compound	symmetry	functional	electron effective mass [m₀]
AtTl	Fm-3m	DFT-PBEsol	0.22